According to GGA-PBEsol, a neutral yttrium-on-magnesium antisite in Mg2YPd4Zn (R-3m, no. 166) (pure-element reservoirs, 32-atom supercell) has an E_form of -0.2 eV.
At the GGA-PBEsol level, the (110) surface of Al2O3 (C2/c) (9.3 Å film) shows a surface energy σ of 1.3 J m⁻². Measurements on Al2O3 (phase not stated) find a mean surface energy of 0.905 J/m² (face).
According to HSE06, a (101)-oriented surface of Rb2OsO4 (I-42m, no. 121) (film thickness 5.1 Å) has an avg. NN distance r_NN of 2.045 Å, an extent of the slab's atomic coordinates along the surface normal of 2.404 Å and a minimum atomic pair distance r_min of 1.775 Å.
At the GGA-PBEsol level, a (010)-oriented surface of TaMn2B4 (Immm, no. 71) (film thickness 6.2 Å) shows an E_vac − E_F of 5.0 eV.